DFT results

amorphous multicomponent oxide with In, Ga and Zn cations in a mole ratio of 2:1:1, O atom (bonded to 2 In and 2 Zn; 2.49 Å from the defect) at an O vacancy holding one H (charge -1; as H on metal; the missing O was bonded to 1 In, 1 Ga and 2 Zn; nearest metals In at 1.8 Å, Zn at 2.0 Å, Zn at 2.3 Å, Ga at 2.7 Å and Ga at 3.5 Å) by r2SCAN meta-GGA (remark: such values missed their lab check; a learned potential made the glass; it may ionize in a larger cell; metals trap two of the electrons, and in HSE06 such forms are almost never as stable as charge +1) -> quadrupole coupling C_Q of ¹⁷O -1.63 MHz, field-gradient asymmetry η 0.73